the gas-phase oxidative addition RuH2(PF3)3 + NH3 → RuH3(NH2)(PF3)3 by PBE0-D3(BJ)//ωB97X-D3(BJ) (remark: the same calculation in ωB97M-V missed its lab check on transition metals' reaction enthalpies; a species has a lower, rearranged form; a species is a high-lying triplet, not what would really form) -> reaction enthalpy at 298 K 258.0 kJ/mol
vapor-phase ligand metathesis of Sc(CH<sub>3</sub>)<sub>2</sub>Br with Al(CH<sub>3</sub>)<sub>3</sub> giving Sc(CH<sub>3</sub>)<sub>3</sub> and Al(CH<sub>3</sub>)<sub>2</sub>Br by ωB97M-V//ωB97X-D3(BJ) (remark: not checked against measurements) -> reaction enthalpy at 298 K 67.8 kJ/mol, Gibbs energy of reaction at 100 °C and 1 bar 62.5 kJ/mol, Gibbs energy of reaction at 200 °C and 1 bar 60.9 kJ/mol, Gibbs energy of reaction at 300 °C and 1 bar 59.3 kJ/mol, Gibbs energy of reaction at 400 °C and 1 bar 57.6 kJ/mol
the gas-phase protolysis Ru(acac)2(CO)2 + HI → Ru(acac)I(CO)2 + Hacac, Hacac: acetylacetone (enol), acac: acetylacetonate by PW6B95-D3(BJ)//ωB97X-D3(BJ) (remark: the same calculation in ωB97M-V missed its lab check on transition metals' reaction enthalpies) -> reaction enthalpy at 298 K 18.9 kJ/mol
the gas-phase protolysis Al(CH3)2F + HF → Al(CH3)F2 + CH4 by r²SCAN-D4//ωB97X-D3(BJ) -> reaction enthalpy at 298 K -190.5 kJ/mol
the gas-phase protolysis HfCl4 + HBr → HfBrCl3 + HCl by PBE0-D3(BJ)//ωB97X-D3(BJ) (remark: the same calculation in ωB97M-V missed its lab check on transition metals' reaction enthalpies) -> reaction enthalpy at 298 K 0.5 kJ/mol
Ir(acac)(cod)(g) + HCOOH(g) → Ir(HCOO)(cod)(g) + Hacac(g), Hacac: acetylacetone (enol), acac: acetylacetonate, cod: 1,5-cyclooctadiene by r²SCAN-D4//ωB97X-D3(BJ) (remark: the same calculation in ωB97M-V missed its lab check on transition metals' reaction enthalpies) -> reaction enthalpy at 298 K 48.6 kJ/mol
gas-phase reaction between SiH<sub>3</sub>N(CH<sub>3</sub>)<sub>2</sub> and NH<sub>2</sub> yielding SiH<sub>3</sub>N(CH<sub>2</sub>)(CH<sub>3</sub>) and NH<sub>3</sub> by abstraction by r²SCAN-D4//ωB97X-D3(BJ) -> reaction enthalpy at 298 K -65.3 kJ/mol
gas-phase addition reaction between W((CH<sub>3</sub>)<sub>3</sub>CN)2(N(CH<sub>3</sub>)<sub>2</sub>)2 and N<sub>2</sub>H<sub>4</sub> that gives W((CH<sub>3</sub>)<sub>3</sub>CNH)((CH<sub>3</sub>)<sub>3</sub>CN)(N(CH<sub>3</sub>)<sub>2</sub>)2(NH<sub>2</sub>NH) by PBE0-D3(BJ)//ωB97X-D3(BJ) (remark: not checked against measurements) -> reaction enthalpy at 298 K -8.8 kJ/mol
gas-phase protolysis SiH(N(CH3)2)(NH2)2 + NH3 → Si(N(CH3)2)(NH2)3 + H2 by r²SCAN-D4//ωB97X-D3(BJ) -> reaction enthalpy at 298 K -62.5 kJ/mol
the gas-phase ligand exchange SiH(CH3)3 + Si(CH3)3(N(CH3)2) → SiH(CH3)2(N(CH3)2) + Si(CH3)4 by r²SCAN-D4//ωB97X-D3(BJ) (remark: not checked against measurements) -> reaction enthalpy at 298 K 0.8 kJ/mol
vapor-phase GeH<sub>4</sub> addition to OsO<sub>4</sub> producing OsO<sub>2</sub>(GeH<sub>3</sub>O)(OH) by PBE0-D3(BJ)//ωB97X-D3(BJ) (remark: not checked against measurements) -> reaction enthalpy at 298 K -139.9 kJ/mol
BF(CH<sub>3</sub>)<sub>2</sub> + HF → BF<sub>2</sub>CH<sub>3</sub> + CH<sub>4</sub> (gas-phase protonolysis) by CCSD(T)//ωB97X-D3(BJ) -> reaction enthalpy at 298 K -150.5 kJ/mol
homogeneous gas-phase silylation step MoOF<sub>4</sub> + SiH<sub>2</sub>Cl<sub>2</sub> → MoO(SiHCl<sub>2</sub>)F<sub>3</sub> + HF by r²SCAN-D4//ωB97X-D3(BJ) (remark: not checked against measurements) -> reaction enthalpy at 298 K 113.1 kJ/mol
vapor-phase ligand metathesis of ZnH(C<sub>2</sub>H<sub>5</sub>) with SiH<sub>4</sub> giving ZnH<sub>2</sub> and SiH<sub>3</sub>CH<sub>2</sub>CH<sub>3</sub> by PW6B95-D3(BJ)//ωB97X-D3(BJ) (remark: not checked against measurements) -> reaction enthalpy at 298 K -19.5 kJ/mol
the gas-phase protolysis WCl4I2 + HI → WCl3I3 + HCl by PBE0-D3(BJ)//ωB97X-D3(BJ) (remark: the same calculation in ωB97M-V missed its lab check on transition metals' reaction enthalpies) -> reaction enthalpy at 298 K 12.4 kJ/mol
gas-phase oxidative addition Rh(EtCp) + CH4 → RhH(EtCp)(CH3) by CCSD(T)//ωB97X-D3(BJ) (remark: the same calculation in ωB97M-V missed its lab check on transition metals' reaction enthalpies) -> reaction enthalpy at 298 K -87.7 kJ/mol
the gas-phase insertion TaI5 + GeH2 → Ta(GeH2I)I4 by PW6B95-D3(BJ)//ωB97X-D3(BJ) (remark: the same calculation in ωB97M-V missed its lab check on transition metals' reaction enthalpies; the bond is only partly broken in the product) -> reaction enthalpy at 298 K -190.0 kJ/mol
the gas-phase abstraction IrH(PF3)4 + NH2 → Ir(PF3)4 + NH3 by r²SCAN-D4//ωB97X-D3(BJ) (remark: the same calculation in ωB97M-V missed its lab check on transition metals' reaction enthalpies; strong spin-orbit coupling is left out) -> reaction enthalpy at 298 K -96.2 kJ/mol
gas-phase ligand exchange Si(CH<sub>3</sub>)<sub>3</sub>(N(CH<sub>3</sub>)<sub>2</sub>) + GeH<sub>4</sub> → SiH(CH<sub>3</sub>)<sub>3</sub> + GeH<sub>3</sub>N(CH<sub>3</sub>)<sub>2</sub> by ωB97M-V//ωB97X-D3(BJ) (remark: not checked against measurements) -> reaction enthalpy at 298 K 60.0 kJ/mol, Gibbs energy of reaction at 100 °C and 1 bar 52.5 kJ/mol, Gibbs energy of reaction at 200 °C and 1 bar 50.0 kJ/mol, Gibbs energy of reaction at 300 °C and 1 bar 47.4 kJ/mol, Gibbs energy of reaction at 400 °C and 1 bar 44.7 kJ/mol
the gas-phase oxidative addition Ir(hfac)(CO) + CH4 → IrH(hfac)(CH3)(CO), hfac: hexafluoroacetylacetonate by PBE0-D3(BJ)//ωB97X-D3(BJ) (remark: the same calculation in ωB97M-V missed its lab check on transition metals' reaction enthalpies) -> reaction enthalpy at 298 K -129.9 kJ/mol
gas-phase abstraction Ru(acac)2(CO)2 + OH → Ru(CH3C(O)CHC(CH2)O)(acac)(CO)2 + H2O, acac: acetylacetonate by ωB97M-V//ωB97X-D3(BJ) (remark: this method missed its lab check on transition metals' reaction enthalpies) -> reaction enthalpy at 298 K -93.3 kJ/mol, Gibbs energy of reaction at 100 °C and 1 bar -96.3 kJ/mol, Gibbs energy of reaction at 200 °C and 1 bar -97.4 kJ/mol, Gibbs energy of reaction at 300 °C and 1 bar -98.7 kJ/mol, Gibbs energy of reaction at 400 °C and 1 bar -100.0 kJ/mol
BBr<sub>3</sub> + CH<sub>3</sub>CH<sub>2</sub>OH → BBr<sub>2</sub>OCH<sub>2</sub>CH<sub>3</sub> + HBr (gas-phase protonolysis) by ωB97M-V//ωB97X-D3(BJ) -> reaction enthalpy at 298 K -85.7 kJ/mol, Gibbs energy of reaction at 100 °C and 1 bar -80.8 kJ/mol, Gibbs energy of reaction at 200 °C and 1 bar -79.0 kJ/mol, Gibbs energy of reaction at 300 °C and 1 bar -77.2 kJ/mol, Gibbs energy of reaction at 400 °C and 1 bar -75.5 kJ/mol
gas-phase ligand exchange Ir(acac)(cod) + Al(CH3)3 → Ir(CH3)(cod) + Al(acac)(CH3)2, acac: acetylacetonate, cod: 1,5-cyclooctadiene by PW6B95-D3(BJ)//ωB97X-D3(BJ) (remark: not checked against measurements) -> reaction enthalpy at 298 K -46.8 kJ/mol
the gas-phase protolysis TiF4 + CH3CH2OH → Ti(CH3CH2O)F3 + HF by PBE0-D3(BJ)//ωB97X-D3(BJ) (remark: the same calculation in ωB97M-V missed its lab check on transition metals' reaction enthalpies) -> reaction enthalpy at 298 K 16.4 kJ/mol
the gas-phase ligand exchange GeH(CH2CH3)3 + Zn(C2H5)2 → Ge(CH2CH3)4 + ZnH(C2H5) by PBE0-D3(BJ)//ωB97X-D3(BJ) (remark: not checked against measurements) -> reaction enthalpy at 298 K -16.0 kJ/mol
vapor-phase ligand metathesis of ScH<sub>2</sub>Cl with SiH<sub>4</sub> giving ScH<sub>3</sub> and SiH<sub>3</sub>Cl by PW6B95-D3(BJ)//ωB97X-D3(BJ) (remark: not checked against measurements) -> reaction enthalpy at 298 K 147.4 kJ/mol
gas-phase reaction SiH<sub>2</sub>(OCH<sub>3</sub>)<sub>2</sub> + SiH<sub>4</sub> ⟶ 2 SiH<sub>3</sub>OCH<sub>3</sub> by CCSD(T)//ωB97X-D3(BJ) (remark: not checked against measurements) -> reaction enthalpy at 298 K 30.3 kJ/mol
the gas-phase oxidative addition Ru(acac)2(CO) + HI → RuH(acac)2I(CO), acac: acetylacetonate by PBE0-D3(BJ)//ωB97X-D3(BJ) (remark: the same calculation in ωB97M-V missed its lab check on transition metals' reaction enthalpies; a species has a lower, rearranged form) -> reaction enthalpy at 298 K -9.3 kJ/mol
the gas-phase protolysis Mo(NH2)2F4 + NH3 → Mo(NH2)3F3 + HF by PW6B95-D3(BJ)//ωB97X-D3(BJ) (remark: the same calculation in ωB97M-V missed its lab check on transition metals' reaction enthalpies) -> reaction enthalpy at 298 K 31.0 kJ/mol
the gas-phase ligand exchange SiH3N(CH3)2 + SnCl4 → SiH2ClN(CH3)2 + SnHCl3 by PW6B95-D3(BJ)//ωB97X-D3(BJ) (remark: not checked against measurements) -> reaction enthalpy at 298 K -44.0 kJ/mol
the gas-phase abstraction Al(CH3CH(CH3)O)(CH3)2 + F → Al(CH3CH(CH2)O)(CH3)2 + HF by PBE0-D3(BJ)//ωB97X-D3(BJ) -> reaction enthalpy at 298 K -134.6 kJ/mol
gas-phase silylation Sc(acac)3 + SiH4 → Sc(SiH3)(acac)2 + Hacac, Hacac: acetylacetone (enol), acac: acetylacetonate by ωB97M-V//ωB97X-D3(BJ) (remark: not checked against measurements) -> reaction enthalpy at 298 K 247.4 kJ/mol, Gibbs energy of reaction at 100 °C and 1 bar 222.8 kJ/mol, Gibbs energy of reaction at 200 °C and 1 bar 216.3 kJ/mol, Gibbs energy of reaction at 300 °C and 1 bar 209.8 kJ/mol, Gibbs energy of reaction at 400 °C and 1 bar 203.3 kJ/mol